Computed values

Formula	Symmetry	Case	Functional	Result
SrZrGaSb	#38	(010)-oriented surface, 4.2 Å slab	DFT (PBE)	mean distance to the nearest neighbour 2.874 Å; distance between the film's outermost nuclei 3.655 Å; shortest distance between two atoms 2.657 Å
ordered PtGe₀.₅Si₀.₅	-	(100)-oriented film, ~8 Å slab cut parallel to {110} of the tetragonal parent structure, with Ta occupying the outermost Ge sites	DFT (PBE)	mean distance to the nearest neighbour 2.495 Å; height between the outermost atoms 5.117 Å; distance from a replaced site to the nearest atom of the rest of the film 2.512 Å
BiSb	R3m	(11-20) surface, 11.1 Å film	DFT (PBEsol)	mean distance to the nearest neighbour 2.909 Å; distance between the film's outermost nuclei 8.628 Å; shortest distance between two atoms 2.816 Å
CuBiS2	Pnma	(010) surface, 9.7 Å film	DFT (PBEsol)	mean distance to the nearest neighbour 2.316 Å; distance between the film's outermost nuclei 7.782 Å; shortest distance between two atoms 2.210 Å
Ga₃PAsSb	#156	(112̄0)-oriented surface, 6.2 Å slab	DFT (PBE)	mean distance to the nearest neighbour 2.461 Å; distance between the film's outermost nuclei 5.009 Å; shortest distance between two atoms 2.348 Å
TiMo	Cmmm	(100) surface, 6.3 Å film	DFT (PBEsol)	mean distance to the nearest neighbour 2.553 Å; distance between the film's outermost nuclei 4.612 Å; shortest distance between two atoms 2.552 Å
LiZrTa	#194	(101̄0)-oriented surface, 8.2 Å slab	DFT (PBE)	mean distance to the nearest neighbour 2.688 Å; distance between the film's outermost nuclei 7.788 Å; shortest distance between two atoms 2.568 Å
rock-salt BaSe	-	(110)-oriented surface, 18.9 Å slab	DFT (PBE)	mean distance to the nearest neighbour 3.249 Å; distance between the film's outermost nuclei 16.36 Å; shortest distance between two atoms 3.181 Å
ordered In₀.₄Al₀.₆Sb	#160	(112̄0)-oriented surface, 8.9 Å slab	DFT (PBEsol)	mean distance to the nearest neighbour 2.689 Å; distance between the film's outermost nuclei 7.643 Å; shortest distance between two atoms 2.646 Å
Hf2ZrSe6	C2/m	sheet, 2 layers	PBE+D3(BJ)	mean distance to the nearest neighbour 2.672 Å; height between the outermost atoms 9.273 Å; mean spacing of the layers 6.088 Å
Sc₂AlN₃	#71	(001)-oriented surface, 4.6 Å slab	DFT (PBEsol)	mean distance to the nearest neighbour 2.082 Å; distance between the film's outermost nuclei 2.898 Å; shortest distance between two atoms 2.057 Å
InTaS₂Se₂	#6	ultrathin sheet, 2 monolayers	PBE+D3(BJ)	mean distance to the nearest neighbour 2.523 Å; height between the outermost atoms 8.961 Å; mean spacing of the layers 5.860 Å